Calculated properties

Ge4Se7F2 [C2221] / r2SCAN+rVV10 / enthalpy of formation -0.72 eV atom⁻¹
SnPbK2Br2Cl4 [P21/m] / r2SCAN+rVV10 / enthalpy of formation -1.61 eV atom⁻¹
MgB10N10 [P3m1] / r2SCAN / enthalpy of formation -1.14 eV atom⁻¹
W7HfY7SiO32 [P1] / r2SCAN+U / enthalpy of formation -2.92 eV atom⁻¹
Zn13K2Te14 [P-4m2] / r2SCAN / enthalpy of formation -0.62 eV atom⁻¹
Zr2GeN [P63/mmc] / r2SCAN / enthalpy of formation -1.28 eV atom⁻¹
Al7KSi2F30 [R-3m] / r2SCAN / enthalpy of formation -3.70 eV atom⁻¹
Rh28CsTe4 [P4/mmm] / r2SCAN+rVV10 / enthalpy of formation -0.10 eV atom⁻¹
Pt4Y3Ge6 [P21/m] / r2SCAN / enthalpy of formation -0.94 eV atom⁻¹
CsTe4 [P21/c] / r2SCAN+rVV10 / enthalpy of formation -0.44 eV atom⁻¹
ZrRuIr2 [P4/mmm] / r2SCAN / enthalpy of formation -0.60 eV atom⁻¹
ZnAl6GeP8 [Cm] / r2SCAN / enthalpy of formation -0.60 eV atom⁻¹
Ba10O26P6 [P-3] / r2SCAN / enthalpy of formation -3.06 eV atom⁻¹
Tl2LaP2S7 [C2/m] / r2SCAN+rVV10 / enthalpy of formation -0.93 eV atom⁻¹
PbPd2Sm [Pmma] / PBEsol / enthalpy of formation -0.68 eV atom⁻¹
KNa3Ga4Te8 [P21] / r2SCAN / enthalpy of formation -0.74 eV atom⁻¹
Sc2Nb2AlC2Cl [P63/mmc] / r2SCAN / enthalpy of formation -0.98 eV atom⁻¹
WLaN3 [P-1], non-spin-polarized / r2SCAN / enthalpy of formation -1.16 eV atom⁻¹
Cr2O3 [R-3c] / r2SCAN+U / enthalpy of formation -2.38 eV atom⁻¹ [lab value: formation enthalpy = -2.353 eV/atom (298.15 K)]
NbTa [P42/mmc] / r2SCAN / enthalpy of formation 0.07 eV atom⁻¹
ScKTeS [R3m] / r2SCAN+rVV10 / enthalpy of formation -1.73 eV atom⁻¹
WSc6O12 [R-3] / r2SCAN+rVV10 / enthalpy of formation -3.62 eV atom⁻¹ [lab value: formation enthalpy = -6577.2 kJ/mol]
ZnV3O8 [C2/m] / r2SCAN+U / enthalpy of formation -2.27 eV atom⁻¹
V5S9 [P-3m1] / r2SCAN / enthalpy of formation -1.09 eV atom⁻¹